Simulation summary

## BaMgOS (space group P63mc, no. 186)
DFT-r2SCAN results
remark: without LO-TO splitting
highest zone-center phonon frequency: 649 cm-1

## MgCdSTe (space group P3m1, no. 156), +1% [0001] uniaxial strain
DFT-r2SCAN results
remark: without LO-TO splitting
highest zone-center phonon frequency: 341 cm-1

## CsAuF5 (space group C2/m)
DFT-HSE06 results
remark: without LO-TO splitting
highest zone-center phonon frequency: 615 cm-1

## HfSe (space group P-6m2, no. 187)
DFT-PBEsol results
remark: without LO-TO splitting
highest zone-center phonon frequency: 218 cm-1